[r2SCAN] δ-O3SiSr: mass per unit volume = 3.84 g/cm^3, E_hull (compound itself excluded from the hull) = 16 meV atom⁻¹, atomization energy per atom = 6.25 eV per atom [lab value: O3SiSr (hexagonal O3SiSr): density 3.65 g/cm³ (single crystal)]
[r2SCAN] C15b Ni5Zr: mass per unit volume = 8.70 g/cm^3, E_hull (compound itself excluded from the hull) = 0 meV atom⁻¹, atomization energy per atom = 5.13 eV per atom, density of states at the Fermi energy = 0.68 per eV per atom
[r2SCAN] Li5O5Ta (space group #12): mass per unit volume = 4.60 g/cm^3, E_hull (compound itself excluded from the hull) = 4 meV atom⁻¹, atomization energy per atom = 5.24 eV per atom
[PBEsol] InLaRh (space group #189): mass per unit volume = 8.79 g/cm^3, E_hull (compound itself excluded from the hull) = 12 meV atom⁻¹, density of states at the Fermi energy = 0.83 per eV per atom
[r2SCAN] YCoGe2 (space group Cmcm): mass per unit volume = 6.95 g/cm^3, E_hull (compound itself excluded from the hull) = 2 meV atom⁻¹, atomization energy per atom = 4.76 eV per atom, density of states at the Fermi energy = 0.43 per eV per atom
[r2SCAN] ordered Sr0.75Ca0.25S (space group #65): mass per unit volume = 3.38 g/cm^3, E_hull (compound itself excluded from the hull) = 14 meV atom⁻¹, atomization energy per atom = 4.86 eV per atom
[r2SCAN] I8Rb2Sr3 (space group #12): mass per unit volume = 3.50 g/cm^3, E_hull (compound itself excluded from the hull) = 15 meV atom⁻¹, atomization energy per atom = 3.19 eV per atom
[r2SCAN] half-Heusler NbRuSb: mass per unit volume = 8.97 g/cm^3, E_hull (compound itself excluded from the hull) = -215 meV atom⁻¹, atomization energy per atom = 5.62 eV per atom
[r2SCAN+rVV10] Ca6O8Sn (space group #225), no spin: mass per unit volume = 3.78 g/cm^3, atomization energy per atom = 5.67 eV per atom
[r2SCAN+rVV10] NaCl-type HNa: mass per unit volume = 1.46 g/cm^3, E_hull (compound itself excluded from the hull) = -298 meV atom⁻¹, atomization energy per atom = 2.03 eV per atom [lab value: density 1.36 g/cm³ (rock salt, X-ray density), cohesive energy 1.98 eV per atom]
[PBEsol] Ta2CrB2 (space group P4/mbm): mass per unit volume = 12.99 g/cm^3, E_hull (compound itself excluded from the hull) = -49 meV atom⁻¹, density of states at the Fermi energy = 0.27 per eV per atom
[r2SCAN+U] CaFe2O12Si4 (space group #5): mass per unit volume = 3.51 g/cm^3, E_hull (compound itself excluded from the hull) = 21 meV atom⁻¹
[r2SCAN+rVV10] As4GeHg2Si (space group #82): mass per unit volume = 6.81 g/cm^3, E_hull (compound itself excluded from the hull) = 43 meV atom⁻¹, atomization energy per atom = 2.84 eV per atom
[r2SCAN] Fe3Zn4 (space group #139): mass per unit volume = 7.81 g/cm^3, E_hull (compound itself excluded from the hull) = 61 meV atom⁻¹, atomization energy per atom = 2.80 eV per atom, density of states at the Fermi energy = 0.49 per eV per atom
[r2SCAN+U] CuNaO2 (space group #63): mass per unit volume = 3.82 g/cm^3, E_hull (compound itself excluded from the hull) = 12 meV atom⁻¹
[r2SCAN+rVV10] Cd2OTe (space group #122): mass per unit volume = 6.53 g/cm^3, E_hull (compound itself excluded from the hull) = 131 meV atom⁻¹, atomization energy per atom = 2.79 eV per atom